We ran HSE06 on a complex of a substitutional Cd impurity at the Ga site and a substitutional Si impurity at the Ga site (CdGa–SiGa) in gallium nitride (GaN) (charge +1, spin 1/2, about C1 symmetry, nucleus: Ga with 4 N at 1.93 to 1.95 Å, 1.95 Å from the atom with the most spin, the higher in isotropic coupling's size of 2 such) (remark: the isotropic part lacks core polarization) and found that its gallium-69 contact hyperfine constant is -86.2 MHz and its ⁶⁹Ga anisotropic hyperfine parameter b (A∥ = a + 2b) is 1.23 MHz.